First-principles data

- 2H-WS2, vacancy–Cl defect pair (VS–ClS), 2H polytype, at the measured lattice, charge -1, atom: S with 3 W at 2.40 to 2.46 Å and 1 Cl at 3.10 Å, 3.1 Å from the defect: PBEsol ΔSCF on r2SCAN geometries (remark: such values missed their lab check, which had only other elements) S 2p binding energy shift with respect to the pristine bulk -0.60 eV
- gas-phase dissociation BH(OMe)2 → B(OMe)2 + H: B2GP-PLYP-D3(BJ)//ωB97X-D3(BJ) (remark: not checked against measurements) 0 K bond dissociation energy 4.48 eV
- α-cristobalite SiO2(101) with single silanols (one OH per surface Si) at 4.9 per nm², reaction O-Hf(NEtMe)3* + MeOH → O-Hf(NEtMe)2(OMe)* + HNEtMe (co-reactant's ligand exchange; following O-H* + Hf(NEtMe)4 → O-Hf(NEtMe)3* + HNEtMe; the grafted Hf is bonded to one O and one OH of the surface), 1.63 nm² supercell: transition-state theory on r2SCAN+rVV10 (remark: this method missed its lab check on barriers; a barrierless path may exist; the products lie above the transition state) log10(k/s⁻¹) from the adsorbed state at 100 °C 11.2, log10(k/s⁻¹) from the adsorbed state at 200 °C 11.6, log10(k/s⁻¹) from the adsorbed state at 300 °C 11.8, log10(k/s⁻¹) from the adsorbed state at 400 °C 12.0
- GaN (P63mc), S on N's site at the threading screw (c-type) dislocation, Burgers vector [0001], line along [0001], lowest core structure found, one defect per 10.4 Å of line: HSE06 on r2SCAN geometries (remark: the same calculation in r2SCAN missed its lab check in Si) Eb to the dislocation (q = +1, Eb > 0 attractive) 1.84 eV
- otherwise H-covered Si(001)-2×1, reaction AsH2* + H* → AsH* + H2(g) (elimination from an adsorbed fragment; the group's H leaves with the other site's H) at the two atoms of one dimer (Ge-AsH2 and Ge-H), 2.36 nm² cell: RPBE//r2SCAN+rVV10 (remark: not checked against measurements; its electronic state is in doubt; the path's product lies well above the lowest) energy change of reaction, final state = separated products 1.51 eV, E_des (product) -0.03 eV
- reaction Rh(CH3C(O)CHC(CH2)O)(acac)* → Rh(acac)* + CH3C(O)CHC(CH2)O* on Si-terminated MnP-type RhSi(011) (axes b < a < c), acac: acetylacetonate: harmonic transition-state theory on rev-vdW-DF2 (remark: this method missed its lab check on barriers; the surface itself rearranges; the saddle is mainly another motion than the bond's breaking) 200 °C forward rate constant, log10(k/s⁻¹) 10.6, 300 °C forward rate constant, log10(k/s⁻¹) 10.8, 400 °C forward rate constant, log10(k/s⁻¹) 11.0, log10 of the reverse reaction rate per site in s⁻¹ at unit coverages and 300 °C -0.3
- W(110) under 3% of biaxial tension: PBEsol WF 4.8 eV
- gaseous W(CO)2(N2)⁻, anion of: dicarbonyl(dinitrogen)tungsten: ωB97M-V//ωB97X-D3(BJ) ground-state spin multiplicity (2S + 1) 2
- Al(N(CH3)2)2I adsorbed on Al-terminated Al3Ta(110): rev-vdW-DF2 (remark: this method missed its lab check on binding energies) Gibbs adsorption energy within the harmonic approximation at 200 °C and 10 Pa -1.59 eV, Gibbs adsorption energy within the harmonic approximation at 300 °C and 10 Pa -1.26 eV, Gibbs adsorption energy within the harmonic approximation at 400 °C and 10 Pa -0.94 eV
- otherwise H-covered Si(001)-2×1, with one C atom in the nearest like top site that isn't bonded to the site, reaction Ge2H6(g) → GeH3* + GeH3* (dissociative adsorption) at the two atoms of one dimer (bare Si and bare Si), 2.36 nm² cell: HSE06-D3(BJ)//r2SCAN+rVV10 (remark: r2SCAN+rVV10 missed its lab check on barriers; a lower path may exist; other bonds change too; the product isn't quite the equation's) activation energy of the reverse reaction 1.52 eV
- bare Ru(0001), reaction MeSH → SMe* + H* (by S-H scission; MeSH = methanethiol), 1.01 nm² cell: RPBE//r2SCAN+rVV10 (remark: not checked against measurements) energy change of reaction from isolated reactants to adsorbed products -1.99 eV
- cubic GaAs, Mg dopant on a Ga site (MgGa), charge -1, atom: Ga with 4 As at 2.42 to 2.47 Å, 4.0 Å from the defect: HSE06 ΔSCF on r2SCAN geometries (remark: such values missed their lab check, which had only other elements; one k-point can split like atoms by about 0.3 eV) Ga 2p binding energy shift with respect to the pristine bulk -0.28 eV
- Mg and V co-doped wurtzite AlN (33.3% and 16.7% of cation sites, respectively), stress-free, Al24Mg16V8N48 SQS supercell, one configuration: LDA (remark: the gap is narrow, which makes responses unsure) κ⊥ (static, perpendicular to c, fixed strain) 11.68, clamped static relative permittivity along the c axis 15.64
- amorphous Al2O3 with 7.2 OH per nm², reaction [C5H7O2]* + Mo(CO)6 → [C5H7O2]Mo(CO)5* + CO at a full inhibitor layer of acetylacetone (enol) (bound by Hacac + OH* → C5H7O2* + H2O; 3.6 per nm²), less one molecule per cell,, 1.11 nm² cell: rev-vdW-DF2//r2SCAN+rVV10 (remark: not checked against measurements; one patch of a glass that a learned potential made; the slab has a lower form) transition-state level, with the zero of energy at the separated reactants 0.87 eV, energy barrier with respect to the adsorbed state 1.25 eV, energy change of reaction from isolated reactants to adsorbed products 0.40 eV, E(separated products) − E(separated reactants) 0.48 eV
- SiH4 adsorbed on the clean m-HfO2(001) surface, coverage 0.95 × 10¹⁴ cm⁻², molecular state: r2SCAN+rVV10 (remark: the surface is metastable, as it has a lower form; at best metastable, as a reacted form is lower in r2SCAN+rVV10; a bond of the surface opens) shortest Si_ads–Hf_surf bond distance 2.93 angstrom, shortest H_ads–Hf_surf bond distance 2.05 angstrom, shortest Si_ads–O_surf bond distance 1.68 angstrom, largest Δd(Si-H) on adsorption 0.180 angstrom
- the reaction C2H4* → CH2CH* + H* on Al-terminated γ-TiAl(110): r2SCAN+rVV10//rev-vdW-DF2 (remark: the same calculation in rev-vdW-DF2 missed its lab check; the slab's lower magnetic state isn't used) activation energy from the adsorbed reactant 0.39 eV, Ea,app (from the gas-phase reactant) -0.03 eV
- pre-reaction complex of the gas-phase protolysis AlCl3 + N2H4 → Al(NH2NH)Cl2 + HCl, singlet spin state: ωB97X-D3(BJ) Al-Cl bond length (bond that breaks during the reaction) 2.11 angstrom, MBO of the Al–Cl bond that breaks in the reaction 1.13, H-N bond length (bond that breaks during the reaction) 1.02 angstrom, MBO of the H–N bond that breaks in the reaction 0.97, Al–N separation for the bond created by the reaction 1.98 angstrom, aluminum-nitrogen bond order from Mayer analysis for the bond that the reaction forms 0.70
- C2H5* → CH3* + CH2* on Si-terminated CoSi2(111): r2SCAN+rVV10//rev-vdW-DF2 (remark: the same calculation in rev-vdW-DF2 missed its lab check) activation energy from the adsorbed reactant 1.71 eV
- the gas-phase reaction MoH2Cp2 + cyclo[OSiH2OSiH2] → MoH(OSiH2OSiH3)Cp2, second reactant: a molecular model of a siloxane ring of two Si; surface modeled: silica: PW6B95-D3(BJ)//ωB97X-D3(BJ) (remark: not checked against measurements) ΔH of reaction at 298 K -26.4 kJ/mol
- non-crystalline In–Ga–Zn oxide with [In]:[Ga]:[Zn] = 1:3:2, Zn atom (neighbours O at 2.01, 2.02, 2.07, 2.13 and 2.25 Å; nearest metal Zn at 2.68 Å), quenched structure 4, no defects: LAK ΔSCF on r2SCAN geometries (remark: not checked against measurements; a learned potential made the glass) Zn 2p core-level binding energy shift relative to the Zn average in the defect-free film -0.19 eV
- a-InGaZnO4 cooled at a rate of 3 × 10¹² K/s, In atom (bonded to 6 O; 2.78 Å from the defect) at an O vacancy (charge +2; the missing O was bonded to 2 In, 1 Ga and 1 Zn; nearest metals In at 2.0 Å, Zn at 2.1 Å, Ga at 2.3 Å, In at 2.8 Å and In at 2.8 Å): r2SCAN (remark: not checked against measurements; a learned potential made the glass; includes a lasting rearrangement of the glass; without the cell's charged background, about 0.2 eV higher per unit of positive charge; with the core hole its sign may differ) ΔEB(In 1s, initial state) with respect to the pristine-film In average 0.12 eV, In 1s binding energy shift in the initial-state approximation, relative to the same atom without the defect 0.17 eV
- gaseous GaI2, name: gallium diiodide: B2GP-PLYP-D3(BJ)//ωB97X-D3(BJ) (remark: not checked against measurements; probably a little low, as the bonds to iodine come out too short) electron affinity at the fixed neutral geometry 2.36 eV, anion vertical electron detachment energy (VEDE) 3.40 eV
- Ir (No. 225), Os on Ir's site at the 1/2⟨110⟩ edge dislocation, b = 1/2⟨110⟩, line direction ⟨112⟩, slip plane (111), defect spacing of 9.4 Å along the line: r2SCAN on PBEsol geometries (remark: this method missed its lab check in other metals) binding energy to the dislocation (positive = attractive) 0.05 eV
- rutile TiO2 with 4 interstitial H and 1 Ti vacancy in 16 formula units, minimum-energy configuration among those examined, no residual stress, sp. gr. Cm, rutile parent-cell axes (a ≤ b): PBEsol (remark: not checked against measurements; functionals disagree on whether it's polar; the cell is polar, so this may be a frozen ferroelectric's response; undoped rutile TiO2 comes out much too soft; includes local shifts around the defects) ionic polarization calculated from formal charges 1.7 μC cm⁻²